1. silicon, iron at a substitutional site, charge 0, spin 2, about Cs symmetry, nucleus: Si with 3 Si at 2.34 to 2.36 Å and 1 Fe at 2.44 Å, 2.44 Å from the atom with the most spin: HSE06 (remark: rough, as it's sensitive to the k-mesh; the isotropic part lacks core polarization) smallest-magnitude principal value of the ²⁹Si hyperfine tensor 7.79 MHz, median-magnitude eigenvalue of A(²⁹Si) 8.01 MHz, ²⁹Si A-tensor eigenvalue of greatest magnitude 19.8 MHz